| Crystal | Symmetry | Method | Result |
|---|---|---|---|
| AsCsO8P2 | P-3 | r2SCAN+SOC | energy separation of the spin-split valence bands 0.00 meV; VB spin-splitting coefficient α 0.00 eV Å; spin splitting ΔCB 0.00 meV; conduction-band spin-splitting constant α 0.00 eV Å |
| Cu4ZrSe4 | I-42m | r2SCAN+SOC | energy separation of the spin-split valence bands 0.00 meV; spin splitting ΔCB 0.00 meV |
| Ag2PbMgCl6 | R3 | r2SCAN+SOC | energy separation of the spin-split valence bands 4 meV; VB spin-splitting coefficient α 0.12 eV Å; spin splitting ΔCB 49 meV |
| C10H17NO5S | P-1 | r2SCAN+SOC | energy separation of the spin-split valence bands 0.00 meV; VB spin-splitting coefficient α 0.00 eV Å; spin splitting ΔCB 0.00 meV; conduction-band spin-splitting constant α 0.00 eV Å |
| NaTlCaF6 | P42nm | r2SCAN+SOC | energy separation of the spin-split valence bands 0.00 meV; spin splitting ΔCB 0.00 meV |
| Mg3Hf2ZrN6 (magnesium hafnium zirconium nitride) | C2/m | r2SCAN+SOC | energy separation of the spin-split valence bands 0.00 meV; VB spin-splitting coefficient α 0.00 eV Å; spin splitting ΔCB 0.00 meV; conduction-band spin-splitting constant α 0.00 eV Å |
| BaSr2SnSe4 | Imma | r2SCAN+SOC | energy separation of the spin-split valence bands 0.00 meV; VB spin-splitting coefficient α 0.00 eV Å; spin splitting ΔCB 0.00 meV; conduction-band spin-splitting constant α 0.00 eV Å |
| Ba2BrCClN2 | Cm | r2SCAN+SOC | energy separation of the spin-split valence bands 5 meV; spin splitting ΔCB 0.00 meV |
| AsBa4BiO | I4mm | r2SCAN+SOC | energy separation of the spin-split valence bands 0.00 meV; spin splitting ΔCB 0.00 meV; conduction-band spin-splitting constant α 0.05 eV Å |
| BrCuGa2Se3 | Cm | r2SCAN+SOC | energy separation of the spin-split valence bands 0.00 meV; spin splitting ΔCB 0.00 meV; conduction-band spin-splitting constant α 0.15 eV Å |
| Tl2Ag2TiSe4 | C222 | r2SCAN+SOC | energy separation of the spin-split valence bands 15 meV; spin splitting ΔCB 140 meV; conduction-band spin-splitting constant α 0.54 eV Å |
| BaLaAuTeSe2 | Cmcm | r2SCAN+SOC | energy separation of the spin-split valence bands 0.00 meV; VB spin-splitting coefficient α 0.00 eV Å; spin splitting ΔCB 0.00 meV; conduction-band spin-splitting constant α 0.00 eV Å |
| Ca4Bi2O | I4/mmm | r2SCAN+SOC | energy separation of the spin-split valence bands 0.00 meV; VB spin-splitting coefficient α 0.00 eV Å; spin splitting ΔCB 0.00 meV; conduction-band spin-splitting constant α 0.00 eV Å |
| ZnHfCl6 | P-31c | r2SCAN+SOC | energy separation of the spin-split valence bands 0.00 meV; VB spin-splitting coefficient α 0.00 eV Å; spin splitting ΔCB 0.00 meV; conduction-band spin-splitting constant α 0.00 eV Å |
| Zn2InO2(PO4) | C2/c | r2SCAN+SOC | energy separation of the spin-split valence bands 0.00 meV; VB spin-splitting coefficient α 0.00 eV Å; spin splitting ΔCB 0.00 meV; conduction-band spin-splitting constant α 0.00 eV Å |
| Cs3Rb3MgF8 (cesium rubidium magnesium fluoride) | R-3m | r2SCAN+SOC | energy separation of the spin-split valence bands 0.00 meV; VB spin-splitting coefficient α 0.00 eV Å; spin splitting ΔCB 0.00 meV; conduction-band spin-splitting constant α 0.00 eV Å |
| RhO(OH) | Pmn21 | r2SCAN+SOC | energy separation of the spin-split valence bands 18 meV; spin splitting ΔCB 0.00 meV |
| Ca2GaAlO5 (calcium gallium aluminum oxide) | Cmc21 | r2SCAN+SOC | energy separation of the spin-split valence bands 2 meV; spin splitting ΔCB 0.00 meV |
| Rb2PbW3O12 (rubidium lead tungsten oxide) | R-3m | r2SCAN+SOC | energy separation of the spin-split valence bands 0.00 meV; VB spin-splitting coefficient α 0.00 eV Å; spin splitting ΔCB 0.00 meV; conduction-band spin-splitting constant α 0.00 eV Å |
| rock-salt CdS | Fm-3m | r2SCAN+SOC | energy separation of the spin-split valence bands 0.00 meV; VB spin-splitting coefficient α 0.00 eV Å; spin splitting ΔCB 0.00 meV; conduction-band spin-splitting constant α 0.00 eV Å |
| double perovskite LiO6ReSr2 | Fm-3m | r2SCAN+SOC | energy separation of the spin-split valence bands 0.00 meV; VB spin-splitting coefficient α 0.00 eV Å; spin splitting ΔCB 0.00 meV; conduction-band spin-splitting constant α 0.00 eV Å |
| Cs2TiP4O13 | P-1 | r2SCAN+SOC | energy separation of the spin-split valence bands 0.00 meV; VB spin-splitting coefficient α 0.00 eV Å; spin splitting ΔCB 0.00 meV; conduction-band spin-splitting constant α 0.00 eV Å |
| FrTl3Br8 (francium thallium bromide) | P-3m1 | r2SCAN+SOC | energy separation of the spin-split valence bands 0.00 meV; VB spin-splitting coefficient α 0.00 eV Å; spin splitting ΔCB 0.00 meV; conduction-band spin-splitting constant α 0.00 eV Å |
| SrLaAgTe3 (strontium lanthanum silver telluride) | P21/m | r2SCAN+SOC | energy separation of the spin-split valence bands 0.00 meV; VB spin-splitting coefficient α 0.00 eV Å; spin splitting ΔCB 0.00 meV; conduction-band spin-splitting constant α 0.00 eV Å |